Simulation summary

compound; case; theory; remark; ¹⁷O quadrupole coupling C_Q (eQV_zz/h) [MHz]
a-In–Ga–Zn–O with cation ratio In:Ga:Zn = 1:4:1; "O atom (bonded to 1 In, 2 Ga and 1 Zn; 2.44 Å from the defect) at an O vacancy holding one H (charge -1; as H on metal; the missing O was bonded to 1 In, 2 Ga and 1 Zn; nearest metals Ga at 1.7 Å, Zn at 2.1 Å, In at 2.3 Å, Ga at 2.6 Å and Ga at 3.4 Å)"; HSE06 on r2SCAN geometries; "such values missed their lab check; a learned potential made the glass; metals trap two of the electrons, and in HSE06 such forms are almost never as stable as charge +1; includes a lasting rearrangement of the glass; the sign means little, as η is near 1"; 1.75
amorphous oxide of Ga and Zn in the atomic ratio 5:1; "O atom (bonded to 2 Ga and 1 Zn; 2.84 Å from the defect) at interstitial H (charge -1; as H on metal; nearest metals Zn at 1.7 Å, Ga at 1.7 Å, Zn at 2.8 Å, Ga at 3.1 Å and Ga at 3.1 Å)"; HSE06 on r2SCAN geometries; "such values missed their lab check; a learned potential made the glass; usually not the lowest form at this charge"; 6.26